Formula	Space group	System	Method	Remark	Result	lab value
tetragonal RuLiBr4	I-4, tetragonal	-	r²SCAN+rVV10	-	formation energy per atom -0.7 eV per atom	-
Fe5Al4Si	P4/mmm	-1.5% biaxial strain in the (110) plane	TM	-	net magnetization 0.2 μB per atom	-
tetragonal IrTi2Si2	P4/mbm, tetragonal	-	DFT (PBEsol)	-	V/N 14 Å3/atom	-
rhombohedral Nb6C3N	R3, rhombohedral	-	DFT (r2SCAN)	-	phonon-limited in-plane resistivity ρ_ab at 300 K 103.8 micro-ohm cm; e-ph resistivity at 300 K (I ∥ c) 69.23 micro-ohm cm; electron-phonon mass enhancement parameter λ 1.004; electronic mean free path at T = 300 K 1.926 nm	-
monoclinic Sn2Ga	C2/m, monoclinic	-	DFT (r2SCAN)	-	density of states within about 0.2 eV of the Fermi energy 0.456 states/eV per atom; mean magnitude of the group velocity on the Fermi surface 11.78 10⁵ m/s; polarization-averaged intraband plasma energy 9.823 eV; orientationally averaged ρλ figure of merit 7.324 10⁻¹⁶ Ω m²	-
rhombohedral AuGdF6	R-3, rhombohedral	-	hybrid DFT (HSE06)	-	formation energy per atom -2.5 eV per atom	-
rhombohedral GaCuMgSr	R3m, rhombohedral	-	DFT (LDA)	-	density of states within about 0.2 eV of the Fermi energy 0.611 states/eV per atom	-
cubic ordered Hf0.5Zr0.5Mo2	F-43m, cubic	-	DFT (r2SCAN)	-	theoretical density 9.998 g/cm³; average nearest-neighbor distance 2.831 angstrom; unit-cell edge length a 7.572 angstrom; average nearest-neighbor distance at the 6-coordinate Mo site 2.677 angstrom	-
Bi2S2Se	Pnnm	-	DFT (PBEsol)	-	unit-cell edge length a 5.536 angstrom; unit-cell parameter b 13.05 angstrom; c-axis lattice parameter 4.069 angstrom; theoretical density 6.341 g/cm³; average nearest-neighbor distance 2.812 angstrom	-
rhombohedral TaZr3C2N2	R-3m, rhombohedral	-	SCAN+rVV10	-	density of states within about 0.2 eV of the Fermi energy 0.292 states/eV per atom	-
rhombohedral Ga2SrH6	R3m, rhombohedral	-	r²SCAN+D3(BJ)	-	lowest Γ-point phonon frequency excluding acoustic modes (imaginary reported as negative) -453.5 cm⁻¹	-
orthorhombic NiHf2Si2	Immm, orthorhombic	at the lattice parameters of Hf2PdSi2	PBEsol+DMFT	-	largest paramagnetic-state d-shell local moment at long times 0.077 μ_B; highest instantaneous on-site magnetic moment of the d electrons 1.023 μ_B; effective mass enhancement 1.113	-
beta-NbH	-	-	DFT (r2SCAN)	-	V/N 10 Å3/atom	-
hexagonal ordered Ge0.5Si0.5C	P-6m2, hexagonal	under uniaxial strain of +0.5% in the [1-100] direction	revPBE0	-	calculated minimum direct energy gap 3.107 eV	-
trigonal AlHgRbF6	P312, trigonal	at the lattice parameters of RbHgGaF6	HISS+SOC	without LO-TO splitting	ω_max(Γ) 553 cm⁻¹	-
orthorhombic Ga2Al2PBi3	Amm2, orthorhombic	-	PET-OMat-S (machine-learned potential)	-	G_VRH 22.08 GPa; Hill Young's modulus E_H 56.47 GPa; ν_VRH 0.279; longitudinal sound velocity v_l (polycrystalline) 3.502 km s⁻¹; isotropic aggregate V_S 1.939 km s⁻¹; Debye temperature from elastic wave velocities 206.8 K	-
CuInSiTe4	I-4	-	DFT (r2SCAN)	-	lowest Γ-point phonon frequency excluding acoustic modes (imaginary reported as negative) 53.36 cm⁻¹; relative permittivity ε_r (electronic contribution, averaged over directions) 9.616; isotropically averaged refractive index n(λ → ∞) 3.101	-
cubic GaIr7	Fm-3m, cubic	-	hybrid DFT (HSE06)	-	V/N 14 Å3/atom	-
CaWO4	P2/c	-	DFT (PBEsol)	-	lowest Γ-point phonon frequency excluding acoustic modes (imaginary reported as negative) 78.54 cm⁻¹; relative permittivity ε_r (electronic contribution, averaged over directions) 4.224; isotropically averaged refractive index n(λ → ∞) 2.055	CaWO4 (I41/a): refractive index = 1.92 (at 430 nm); CaWO4 (scheelite, I41/a): electronic permittivity = 3.75 (along c)
trigonal PbFe5	P-3m1, trigonal	-	DFT (PBEsol)	-	formation energy per atom 0.3 eV per atom	-
rhombohedral HfCuLiBr6	R3, rhombohedral	-	PET-OMat-S+D3(BJ) (machine-learned potential)	without LO-TO splitting	ω_max(Γ) 257 cm⁻¹	-
half-Heusler PtTiGe	F-43m, cubic	-	SCAN	-	calculated minimum direct energy gap 1.999 eV	-
tetragonal NiCoAg10	I4/mmm, tetragonal	-	DFT (PBEsol)	-	V/N 16 Å3/atom	-
PdPtF6	R-3	+0.5% uniaxial strain along [0001]	r²SCAN+SOC	-	calculated energy band gap 0.0 eV	-